Task: estimate the r2SCAN+rVV10 result for the 5-cation-layer CeO2(111) slab (fluorite, Fm-3m) in vacuum (51 Å² surface cell, 7 H2O added to each of the top and bottom faces) (remark: not checked against measurements).
Answer: tensile (+) or compressive (−) surface stress along the cell's 7.67 Å axis -0.34 N/m, surface stress ⊥ 7.67 Å cell edge (+ tensile, − compressive) -0.25 N/m and shear surface stress abs(f12) (axis 1 along the 7.67 Å lattice vector) 0.08 N/m